First-principles data

DFT (r2SCAN) run on Ga2InNAs2 (Cm) finished: volume per atom = 19.9 Å³/atom
DFT (PBEsol) run on MgHfPt4Zn2 (P4/mmm) finished: volume per atom = 15.3 Å³/atom
DFT-LDA run on V2S (P4/nmm) finished: volume per atom = 13.2 Å³/atom
r²SCAN+D3(BJ)-ATM run on Cu2InGaSe4 (I-4), +2% uniaxial strain along [110] finished: volume per atom = 23.1 Å³/atom
DFT (r2SCAN) run on KMg4SbBi2 (P4/mmm) finished: volume per atom = 31.5 Å³/atom
PET-OMat-S+D3(BJ) (machine-learned potential) run on GeSbSe3 (R-3) finished: volume per atom = 26.0 Å³/atom
rVV10 run on Pt2SeS3 (P-3m1) finished: volume per atom = 19.9 Å³/atom
hybrid DFT (HSE06) run on CaRu2P2 (I4/mmm) finished: volume per atom = 15.8 Å³/atom
DFT (r2SCAN) run on HfSn3Zr4P2 (Fmmm) finished: volume per atom = 24.4 Å³/atom
hybrid DFT (HSE06) run on CdZn2HgSTe3 (Amm2) finished: volume per atom = 29.5 Å³/atom
r²SCAN+SOC run on Fr2KScBr2Cl4 (I4/mmm) finished: volume per atom = 34.9 Å³/atom
MACE-MPA-0+D3(BJ) (machine-learned potential) run on CsRbK2S2 (P4mm) finished: volume per atom = 34.0 Å³/atom
optB88-vdW run on CrMn2Pt (P4/mmm) (remark: doubtful) finished: volume per atom = 12.9 Å³/atom
DFT (PBEsol) run on ordered Mg0.4Cd0.6S (R3m), at 1 GPa finished: volume per atom = 23.4 Å³/atom
DFT (PBEsol) run on Pb4Hg3S6Se (R3m), at 1 GPa finished: volume per atom = 29.9 Å³/atom
r²SCAN+rVV10+SOC run on Mg3Sc4Ti (P4/mmm) finished: volume per atom = 22.6 Å³/atom